Simulation summary

According to r2SCAN+rVV10, MgGa2Te2Se2 (space group P1) has a volume of 28.5 Å3/atom.